Computed values

Crystal	Space group	System	Theory	Remark	Result
SnTeS4	Pmn2_1	two-dimensional structure, 1L nanosheet	HSE06+D3(BJ)	-	electron affinity 4.9 eV
Hg10SSeTe8	P1	point defect Bi_Te (site 7 of 8), 1 in every 16 substituted	TM	doubtful: it includes the strain energy of another functional's geometry	substitution energy 1.1 eV
La3YBiSb3	Amm2	-	r2SCAN meta-GGA	-	density 6.528 g/cm³; mean distance to the nearest neighbour 3.214 Å; lattice constant a 4.598 Å; lattice constant b 13.00 Å; lattice constant c 9.190 Å; mean distance from Sb to its 6 nearest neighbours 3.244 Å
Sr6AgIn	C2/m	point defect V_Ag^{0}, 32-atom supercell	HISS	-	density of states within about 0.4 eV of the Fermi level 0.808 states/eV per atom
Y5RhAu4	P4/mmm	neutral Y vacancy (site 2 of 3), 40-atom cell	MS0	-	density of states within about 0.4 eV of the Fermi level 0.602 states/eV per atom
Ba5CrN5	C2/m	point defect As_N (site 1 of 3), 1 in every 20 substituted	WC	doubtful: it includes the strain energy of another functional's geometry	substitution energy 0.6 eV
Cd6S5Se	R3	point defect In_Cd (site 1 of 4), 1 in every 12 substituted	MACE-MPA-0 (machine-learned potential)	-	substitution energy 0.5 eV
Ba2IrO4	I4/mmm	point defect Sn_Ir, 1 in every 5 substituted	PET-OMat-S (machine-learned potential)	-	substitution energy -3.3 eV
MgFe2	P63/mmc	-	DFT (PBEsol)	-	formation energy 0.1 eV per atom
Li3OsO4	C2/m	-	r2SCAN+D3(BJ)	not the ground state	density of states within about 0.2 eV of the Fermi level 0.252 states/eV per atom; spin polarisation near the Fermi level 69.71 %; largest spin moment on one atom 1.226 μB
RhPdZnGa	P4mm	(110) facet, slab thickness = 6.4 Å	DFT (PBEsol)	-	work function 4.8 eV
W3Si4	I4/mmm	point defect Zn_Si (10-fold site), with 12.5% zinc	r2SCAN meta-GGA	-	lattice constant a 3.190 Å; lattice constant c 19.08 Å; mean distance from the doped site to its 10 nearest neighbours 2.641 Å; change in volume per atom 0.935 %
CaLaCuGa	-	(110)-oriented slab, ca. 10 Å thick, outermost calcium exchanged for barium	vdW-DF	-	work function 1.2 eV
SrMg2Zn9	C2/m	neutral Zn vacancy (site 2 of 3), 36-atom cell, from the pure elements	vdW-DF2	doubtful: it includes the strain energy of another functional's geometry	formation energy -0.1 eV
In5GaP2As4	P3m1	Si substituting for Ga, 1 in 4	r2SCAN meta-GGA	doubtful: the moment doesn't fit the electron count, so bands are partly filled on this k-mesh	net spin moment of the cell 0.556 μB; largest spin moment on one atom 0.095 μB
Mg2Sc2Ag3	R-3m	(0001) facet, slab thickness = 21.3 Å	OFR2	-	density of states within about 0.2 eV of the Fermi level 0.641 states/eV per atom
In2GaAlO6	P1	point defect V_O^{0} (site 2 of 6), 30-atom simulation cell, with respect to the elemental phases	r2SCAN meta-GGA	-	formation energy 4.1 eV
InGaSeTe	-	I substituting for Se in a sheet, 1 in 9	DFT (PBEsol)	doubtful	work function 4.2 eV
Cs2MnI6	Fm-3m	-	DFT (PBEsol)	-	net magnetic moment 0.3 μB per atom
G-phase MnAl12	-	point defect Cr_Al, 1 in every 24 substituted	r2SCAN meta-GGA	doubtful: the cells may be in different spin or electronic states, so their differences needn't come from the stated change	lattice constant a 7.451 Å; mean distance from the doped site to its 11 nearest neighbours 2.763 Å; change in volume per atom 1.320 %
In2GaAl2As5	C2	-	r2SCAN meta-GGA	-	volume 25 Å³ per atom
GaAl4P2As3	Imm2	(100) facet, slab thickness = 5.9 Å	HSE06 hybrid DFT	-	mean distance to the nearest neighbour 2.384 Å; distance between the film's outermost nuclei 4.447 Å; shortest distance between two atoms 2.333 Å
Y5PtS4	I4/mmm	(100) surface, 3.9 Å film	HSE06 hybrid DFT	doubtful: it includes the strain energy of another functional's geometry	surface energy 1.2 J/m²
beryllium selenide	P4/nmm	point defect Sb_Se, 1 in every 16 substituted	DFT-LDA	doubtful	net spin moment of the cell 0.343 μB; largest spin moment on one atom 0.060 μB
V3Mo	Cmcm	(001) facet, slab thickness = 6.4 Å	DFT (PBEsol)	-	work function 4.9 eV
Cs2CaCl2I2	I4/mmm	(100) facet, slab thickness = 10.8 Å	HSE06 hybrid DFT	-	computed smallest direct gap 4.753 eV
GaAl7P3As5	Pm	neutral Al vacancy (site 6 of 7), 32-atom cell	DFT (PBEsol)	-	mean outward shift of the defect site's first shell of neighbours -0.137 Å; largest shift of a host atom 0.202 Å
Mo2S3Se	R3m	point defect V_Mo^{0} (site 2 of 4), 36-atom simulation cell, with respect to the elemental phases	rVV10	-	formation energy 5.0 eV
chalcopyrite silver indium sulfide	I-42d	point defect Na_In, 1 in every 8 substituted	vdW-DF	doubtful: it includes the strain energy of another functional's geometry	substitution energy 1.0 eV
UIr2	Fd-3m	Zr substituting for U, 1 in 8	HSE06 hybrid DFT	-	density of states within about 0.4 eV of the Fermi level 0.771 states/eV per atom; spin polarisation near the Fermi level 18.20 %; largest spin moment on one atom 2.106 μB
Mn6GeSi	Pm-3	-	HISS	-	computed band gap 0.0 eV
Sr2YRh4Sb3	P-4m2	point defect Sb_i^{0}, 30-atom simulation cell, with respect to the elemental phases	optB88-vdW	doubtful: it includes the strain energy of another functional's geometry	formation energy 1.9 eV